Computed values

With MS2, we obtain for CdHg3S2Te2 (R3m) (remark: doubtful: it includes the strain energy of another functional's geometry) a ΔH_f of -0.16 eV atom⁻¹. Calculations on ScMnPt2 (#123) (-3.6% isotropic strain within the (001) plane) with GGA-PBEsol yield a calculated energy band gap of 0.00 eV. With r²SCAN, we obtain for In3BP4 (#44) a mass density of 4.340 g/cm³, a nearest-neighbor distance averaged over all atoms of 2.297 Å, an a-axis lattice constant of 3.825 Å, a unit-cell edge length b of 11.95 Å, a lattice parameter c of 8.020 Å and a mean first-shell distance at the P site of 2.415 Å. With GGA-PBEsol, we obtain for Cd2LuSbO6 (#12) a calculated E_g (direct) of 1.603 eV. With MS-B86bl, we obtain for Ba3MoN3 (#63) a density of states within about 0.4 eV of the Fermi energy of 0.388 states/eV per atom. With mBEEF, we obtain for Pd2SnSb (Amm2) (remark: doubtful: it includes the strain energy of another functional's geometry) a ΔH_f of -0.50 eV atom⁻¹. Calculations on Ti3Au (#223) (in the Zr3Au lattice) with HSE06 yield a calculated energy band gap of 0.00 eV. Measurements on unstrained Ti3Au (A15, Pm-3n) find a band gap of 0 eV (a metal, no gap). Calculations on tungsten monocarbide (WC) (#216) with r²SCAN yield a ΔH_f of 0.46 eV atom⁻¹. In experiments on WC (simple hexagonal metal sublattice, P-6m2), the formation enthalpy is -41 kJ/mol (298 K).